At the LDA (VWN) level, LaTaO₄ (lanthanum tantalate) (No. 123) (on the lattice of LuTaO4) (remark: doubtful) shows a harmonic mean of the directional hole effective masses of 1.009 m_e.
According to DFT-PBE, In2GaP3 (Cc) has a calculated minimum direct energy gap of 0.783 eV.
According to DFT-PBE, HfNiGe₂ (No. 31) (remark: doubtful: it includes the strain energy of another functional's geometry) has an E_f of -0.33 eV/atom.
According to DFT-r2SCAN, NiPtTe₂ (No. 164) (remark: doubtful: it includes the strain energy of another functional's geometry) has an E_f of -0.17 eV/atom.